Compound, Symmetry, System, Method, Result
diamond cubic Si, Fd-3m, W on Si's site, DFT (r2SCAN), "W–Si nearest-neighbour bond length for charge 0 2.43 Å; W off-site displacement, q = 0 0.09 Å"
zinc-blende Ge0.5Si0.5, "F-43m, No. 216", W atom occupying a Ge lattice site, DD-RSH-CAM, "W–Si nearest-neighbour bond length for charge 0 2.42 Å; W off-site displacement, q = 0 0.12 Å; W–Si nearest-neighbour bond length for charge -1 2.37 Å; W off-site displacement, q = -1 0.07 Å"